With HSE06, we obtain for substitutional germanium on the silicon site next to interstitial potassium in alpha-quartz silicon(IV) oxide (space group No. 154) (charge 0, spin 1/2, about C1 symmetry, nucleus: K with 8 O at 2.43 to 2.88 Å, part of the defect, 3.09 Å from the atom with the most spin) (remark: this charge is never the stable one) an eQV_zz/h for the potassium-39 nucleus of -4.78 MHz, an asymmetry of the EFG tensor of 0.70 and a Voronoi spin population of the atom of 0.001 electrons.